Within PET-OMat-S (machine-learned potential), LaKSeTe [R3m] (remark: without LO-TO splitting) is found to have a highest phonon wavenumber at q = 0 (without LO–TO splitting) of 153 cm-1.
TaNi2Al3 [No. 123] was studied in PET-OMat-S (machine-learned potential), where its E_f equals -0.53 eV/atom.
C10H10O2S2 [C2/c] (+0.75% biaxial strain in the (010) plane) was studied in rVV10, where its conduction-band effective mass equals 2.58 m_e.
Within PET-MAD-S 1.6 (machine-learned potential), Nb2P3 [No. 63] is found to have a mean atomic volume of 16.0 A^3/atom.